crystal  space group  system  method  remark  magnetic moment [μB per atom]
Nb2Cr3Fe  R-3m  -  DFT-PBEsol  -  0.24
orthorhombic NiLa2O4  #64  10 GPa  hybrid DFT (HSE06)  doubtful: the run may have ended in a false, metastable or unconverged electronic or spin state  0.00
cubic Pt12Cr  #204  -  DFT-PBEsol  not the ground state; doubtful  0.07
cubic Ni7Rh  #225  -  PBEsol+SOC  -  0.62
tetragonal Sn2ReMnNd2  #115  -  BEEF-vdW  doubtful  1.65
tetragonal Rh6MnTa  #123  -  mBEEF  -  0.44
orthorhombic SnNi2Co2Si  #26  -  BEEF-vdW  -  0.16
triclinic V3Se4  #2  +2.25% [100] uniaxial strain  DFT-PBEsol  -  0.00
tetragonal Pd4PtFeMn4  #99  -  DFT-PBEsol  not the ground state  2.01
Ru3AgCo3  R3m  on the lattice of Ru3CuCo3  DFT-PBEsol  -  0.45
tetragonal Mg3NiMn2  #123  at the lattice parameters of Mn2NiAl3  PBEsol+SOC  -  0.89
rhombohedral Ni2PdCo5  #160  5 GPa  DFT (r2SCAN)  -  1.37
tetragonal Fe3YBa2O8  #123  -0.75% isotropic strain within the (100) plane  DFT-PBEsol  -  0.75
trigonal VSn3S3Se5  #156  -  r2SCAN+D3(BJ)  -  0.14
trigonal Nb2MnS4Se2  #156  (10-10)-layered antiferromagnetic order  rVV10  doubtful  0.00
rhombohedral ZrMnO3  #161  (0001) biaxial strain, ε_∥ = +1.5%, ε_⊥ = 0  DFT-PBEsol  -  0.00
monoclinic C4H12CuN2O4  #14  0.5 GPa  optB86b-vdW+U  -  0.04
tetragonal Fe2SrSe4  #87  -  v2-sregTM  -  0.58
CaInVF6  P312  -1% uniaxial strain along [0001]  hybrid DFT (HSE06)  -  0.22
tetragonal Au3Ni4Cr  #139  -  DFT-PBEsol  -  0.37
HfVO4  C2/m  +0.8% biaxial strain in the (001) plane  DFT-PBEsol  -  0.17
trigonal In5Cu3Co2  #156  -  DFT-PBEsol  doubtful  0.13
orthorhombic Cu3Ni2Co2  #44  -1% [001] uniaxial strain  DFT (r2SCAN)  -  0.71
monoclinic H8Ni3P2O12  #14  -  DFT (r2SCAN)  -  0.24